Ir₃MoHf₄ (space group No. 139); DFT (r2SCAN); shear modulus 90 GPa; Young's modulus 237 GPa
lead palladium oxide (PbPdO₂) (space group No. 74); DFT (r2SCAN); shear modulus 22 GPa; Young's modulus 60 GPa
FeY₃Ge₃ (space group No. 12); DFT (r2SCAN); shear modulus 60 GPa; Young's modulus 145 GPa
InPtCa (space group No. 62); r2SCAN+rVV10; shear modulus 30 GPa; Young's modulus 81 GPa
NpBaO₄ (space group No. 57); r2SCAN+U; shear modulus 43 GPa; Young's modulus 112 GPa
FeCuSr₂O₆ (space group No. 225); DFT (r2SCAN); shear modulus 83 GPa; Young's modulus 211 GPa
NiGeSb (space group No. 14); r2SCAN+rVV10; shear modulus 60 GPa; Young's modulus 152 GPa
calcite calcium carbonate (space group No. 167); DFT (r2SCAN); shear modulus 34 GPa; Young's modulus 89 GPa [expt.: shear modulus = 31.8 GPa, Young's modulus = 88.3 GPa (polycrystal, pressed powder compact, 8 um particles, extrapolated to zero porosity, beam bending)]
Al₃AgP₂Te₂ (space group No. 115); r2SCAN+rVV10; shear modulus 26 GPa; Young's modulus 69 GPa
SnPt₂Tb (space group No. 194); DFT (r2SCAN); shear modulus 54 GPa; Young's modulus 143 GPa
BiNi₃La₃ (space group No. 176); r2SCAN+rVV10; shear modulus 24 GPa; Young's modulus 62 GPa
sodium zirconate (Na₂ZrO₃) (space group No. 15); DFT (r2SCAN); shear modulus 70 GPa; Young's modulus 172 GPa
ZnCuCeP₂ (space group No. 156); DFT (r2SCAN); shear modulus 43 GPa; Young's modulus 110 GPa
LaScAl4 (space group R-3m); r2SCAN+rVV10; shear modulus 54 GPa; Young's modulus 133 GPa
ZrHf₃C₄ (space group No. 221); r2SCAN+rVV10; shear modulus 192 GPa; Young's modulus 456 GPa
TaHfN (space group No. 164); DFT (r2SCAN); shear modulus 143 GPa; Young's modulus 358 GPa
chromyl fluoride (CrO₂F₂) (space group No. 14); r2SCAN+rVV10; shear modulus 16 GPa; Young's modulus 38 GPa
IrS₄ (space group No. 11); r2SCAN+rVV10; shear modulus 23 GPa; Young's modulus 59 GPa
LaI₂F (space group No. 194); r2SCAN+rVV10; shear modulus 14 GPa; Young's modulus 36 GPa
GaY₃C (space group No. 221); r2SCAN+rVV10; shear modulus 72 GPa; Young's modulus 170 GPa
Er3CuAu2Al3 (space group P-62m); DFT (r2SCAN); shear modulus 49 GPa; Young's modulus 126 GPa
Ta₃Ti₂B₆ (space group No. 38); DFT (r2SCAN); shear modulus 230 GPa; Young's modulus 540 GPa
CuCaSi₂ (space group No. 11); DFT (r2SCAN); shear modulus 58 GPa; Young's modulus 143 GPa
Pt₇Co₃ (space group No. 123); r2SCAN+rVV10; shear modulus 104 GPa; Young's modulus 276 GPa